HSE06 run on PbMnCdF6 in P312, on the lattice of PbMnZnF6 finished: computed E_gap = 3.6 eV
PET-MAD-S 1.6 (machine-learned potential) run on In7Bi2 in P-31m, trigonal finished: average volume per atom = 28 A^3/atom
HSE06+D3 run on AsOF in Cc, monoclinic, under biaxial strain of +1% in the (100) plane finished: average volume per atom = 18 A^3/atom
MACE-MPA-0 (machine-learned potential) run on Sc4GaN5 in I4/m, tetragonal finished: formation energy = -1.5 eV/atom